With harmonic transition-state theory on RPBE//rev-vdW-DF2, we obtain for the reaction CH3C(C)CCH3* + O* → CH3C(C)CCH2* + OH* on Ru(0001) a log10 of the forward rate constant in s⁻¹ (200 °C, per site at unit coverages) of -1.6, a log10 of the forward rate constant in s⁻¹ (300 °C, per site at unit coverages) of 0.9, a log10 of the forward rate constant in s⁻¹ (400 °C, per site at unit coverages) of 2.6 and a log10 of the backward rate constant in s⁻¹ (300 °C, per site at unit coverages) of 4.6.
Calculations on the decomposition of surface-bound PF2O to surface-bound PF2 and oxygen adatom on Mo(110) with harmonic transition-state theory on optB88-vdW//rev-vdW-DF2 (remark: the same calculation in rev-vdW-DF2 missed its lab check on barriers) yield a log10 of the forward rate constant in s⁻¹ (200 °C) of 7.6, a log10 of the forward rate constant in s⁻¹ (300 °C) of 8.6, a log10 of the forward rate constant in s⁻¹ (400 °C) of 9.3 and a log10 of the backward rate constant in s⁻¹ (300 °C, per site at unit coverages) of 0.8.